{"formula": "HgSnSe(11-20) slab", "sg": "P3m1", "case": "10.3 Å thick layer", "xc": "HSE06", "E_surf [J/m2]": 0.1}
{"formula": "Sc5Bi4Se(100) slab", "sg": "I4/mmm", "case": "8.3 Å thick layer", "xc": "MACE-MPA-0 (machine-learned potential)", "E_surf [J/m2]": 0.8}
{"formula": "FePt3(100) slab", "sg": "I4/mmm", "case": "5.8 Å thick layer", "xc": "PBEsol", "E_surf [J/m2]": 2.4}
{"formula": "Ti3Sn", "sg": "I4/mmm", "case": "(100) surface, 6.0 Å film", "xc": "r2SCAN+D3(BJ)", "E_surf [J/m2]": 2.1}
{"formula": "In2Al3P4Sb(11-20) slab", "sg": "R3m", "case": "6.1 Å thick layer", "xc": "LDA", "remark": "doubtful: it includes the strain energy of another functional's geometry", "E_surf [J/m2]": 0.9}
{"formula": "Cu4Al(010) slab", "sg": "P21/m", "case": "8.3 Å thick layer", "xc": "PBEsol", "E_surf [J/m2]": 1.6}
{"formula": "VMo4", "sg": "R-3m", "case": "(0001) surface, 4.5 Å film", "xc": "SevenNet-0 (machine-learned potential)", "E_surf [J/m2]": 3.3}
{"formula": "YTaGe", "sg": "P4/nmm", "case": "(100) surface, 10.0 Å film", "xc": "HSE06", "remark": "doubtful: it includes the strain energy of another functional's geometry", "E_surf [J/m2]": 1.9}
{"formula": "La6In2N(111) slab", "sg": "Fm-3m", "case": "11.6 Å thick layer", "xc": "r2SCAN+SOC", "E_surf [J/m2]": 0.8}
{"formula": "Bi2O2S", "sg": "Pnnm", "case": "(001) surface, 9.5 Å film", "xc": "PBEsol", "E_surf [J/m2]": 0.7}
{"formula": "IrNi(001) slab", "sg": "I41/amd", "case": "5.6 Å thick layer", "xc": "MS-B86bl", "E_surf [J/m2]": 3.2}
{"formula": "CrFe3Ir4", "sg": "I4/mmm", "case": "(100) surface, 5.6 Å film", "xc": "PET-OMat-S (machine-learned potential)", "E_surf [J/m2]": 2.8}
{"formula": "Au8Al(101) slab", "sg": "I4/mmm", "case": "3.6 Å thick layer", "xc": "PBEsol", "E_surf [J/m2]": 1.2}
{"formula": "Ti2NbSb(110) slab", "sg": "P4/mmm", "case": "9.7 Å thick layer", "xc": "r2SCAN", "E_surf [J/m2]": 1.4}
{"formula": "V3B4(010) slab", "sg": "Immm", "case": "7.5 Å thick layer", "xc": "HISS", "remark": "doubtful: it includes the strain energy of another functional's geometry", "E_surf [J/m2]": 4.6}
{"formula": "WTaAs3(100) slab", "sg": "C2/m", "case": "5.5 Å thick layer", "xc": "HSE06", "remark": "doubtful: it includes the strain energy of another functional's geometry", "E_surf [J/m2]": 0.7}